Computed values

| Crystal | Case | Theory | Remark | Result |
|---|---|---|---|---|
| rock salt tantalum monocarbide | Cr atom occupying a Ta lattice site (Cr$_\text{Ta}$) | PBEsol | not checked against measurements | Ω$_{rel}$ -3.5 Å3; on-site magnetic moment of the solute 1.7 μ_B; change in total magnetic moment due to the defect 1.6 μ_B; dE_f/dε for biaxial strain in the (001) plane, tension positive 126 meV/%; slope of defect formation energy vs. axial tensile strain, uniaxial stress in the [100] direction 54 meV/% |
| methyl-functionalized amorphous SiO$_2$ (model of SiOCH) with 2.8 Si-CH$_3$/nm² and 1.4 OH/nm² | HfI4 adsorbed, simulation cell cross-section 1.45 nm² | r2SCAN+rVV10 | not checked against measurements; one patch of a glass that a learned potential made; the slab may have a lower form | non-dissociative adsorption energy (negative if bound) -0.92 eV |